Calculated properties

| Compound | Space group | Case | Method | Remark | Result |
|---|---|---|---|---|---|
| Zn2SiS4 | I-42m | temperature: 300 | PBEsol | - | phonon thermal conductivity κ_ph in the best heat-conducting direction at room temperature (Boltzmann transport, PBEsol functional) 14.56 W/m-K; average κ_L at room temperature without isotope scattering (PBEsol, phonon BTE) 12.52 W/m-K; four-phonon scattering fraction for heat-carrying phonons at room temperature (BTE, PBEsol) 10.6 %; MFP above which phonons contribute half of κ_L at room temperature from the Boltzmann transport equation with PBEsol 151.0 nm; lattice thermal conductivity along the a axis at room temperature from the Boltzmann transport equation with the PBEsol functional 10.83 W/m-K; κ_L along b at room temperature (BTE, PBEsol) 10.83 W/m-K |
| Y3C5 | P4/mmm | - | r2SCAN | - | Fermi velocity (RMS average) 4.81 10⁵ m/s; a-axis plasma frequency 3.04 eV; b-axis plasma energy ħω_p 3.04 eV; unscreened plasma frequency along c 1.61 eV |
| CsBiMnCl6 | P312, no. 149 | (2-1-12) facet | r2SCAN+U+rVV10 | perhaps lowered by a distortion | surface energy per unit area 0.21 J/m² |
| VAl2 | I41/amd, no. 141 | - | r2SCAN | - | enthalpy of formation -0.25 eV per atom |